DFT results

compound	space group	case	theory	remark	result
diamond cubic Si	Fd-3m	interstitial Os, charge -1, spin 1/2, about D2d symmetry, nucleus: Si with 4 Si at 2.30 to 2.35 Å, 4.77 Å from the atom with the most spin, mean of 4 alike	DD-PBE0 on HSE06 geometries	the isotropic part lacks core polarization	isotropic ²⁹Si hyperfine coupling a 4.59 MHz; axial ²⁹Si hyperfine coupling b (A∥ = a + 2b) 0.22 MHz
180° polarization domain wall on (31-40) in wurtzite-structure LiI	-	IDB* wall with one kink per 3.5 unit cells, moving by kink propagation, -3% biaxial strain in the basal plane	PBEsol	not checked against measurements	wall energy 34.4 mJ/m²; barrier for the whole wall to move one step 20.5 mJ/m²; change in polarization across the wall 49.8 μC/cm²
gas-phase reaction Si(CH3)2(N(CH3)2)2 + cyclo[NHSiH2NHSiH2] → Si(CH3)2(N(CH3)2)(cyclo[NSiH2NHSiH2]) + HN(CH3)2	-	second reactant: a molecular model of a silazane ring of two Si; surface modeled: silicon nitride	ωB97X-D3(BJ)	a structure keeps a stray imaginary mode	reaction entropy at 298 K and 1 bar 7.9 J/(mol K); zero-point contribution to the reaction enthalpy 3.3 kJ/mol
wurtzite GaN with Sr on 4.17% of the cation sites and Si on 4.17% of the cation sites	-	stress-free, one quasi-random Ga44Sr2Si2N48 cell	r2SCAN+rVV10	not checked against measurements	static permittivity perpendicular to c (at fixed strain) 9.90; static permittivity along c (at fixed strain) 10.97
tungsten semicarbide	P-31m	H at a vacancy trap on the C sublattice, energetically preferred C site, H adjacent to 6 W, includes forming the vacancy, H2 gas as the hydrogen source, removed atom going to pure carbon	RPBE on rescaled r2SCAN geometries	not checked against measurements	solution energy (without zero-point energy) 0.33 eV; solution energy (with zero-point energy from r2SCAN) 0.35 eV
gaseous OsI2	-	name: osmium diiodide	ωB97X-D3(BJ)	-	harmonic wavenumber (mode 1 of 4 in ascending order) 34 cm-1; harmonic wavenumber (mode 2 of 4 in ascending order) 34 cm-1; harmonic wavenumber (mode 3 of 4 in ascending order) 187 cm-1; harmonic wavenumber (mode 4 of 4 in ascending order) 258 cm-1
bare Mo(110) surface	-	MoOCl4 adsorbed on a full inhibitor layer of trimethoxy(propyl)silane (bound by Si(nPr)(OMe)3 → SiC5H13O2* + CH2O* + ½ H2; 2.0 per nm²), surface cell area 1.54 nm²	transition-state theory on rev-vdW-DF2//r2SCAN+rVV10	not checked against measurements; with estimated vibrations	Arrhenius activation energy of molecular desorption (400 °C) 3.35 eV; log10 of the rate constant of molecular desorption in s⁻¹ (250 °C) -14.7; log10 of the rate constant of molecular desorption in s⁻¹ (400 °C) -7.5; log10 of the rate constant of molecular desorption in s⁻¹ (550 °C) -3.0
As2Se3	C2/m	interstitial W, in the growth that favours it most, with chemical potentials relative to the elements of -1.43 eV for W	r2SCAN+rVV10 with HSE06 band edges	a lower state may be missing; an unsure finite-size correction; not checked against measurements	formation energy with Fermi level at valence band top (charge +5) 1.00 eV